DFT results

When cubic ErOH (F-43m, #216) is calculated with HSE06 (remark: doubtful), the m$_e$* is 4.54 m_0.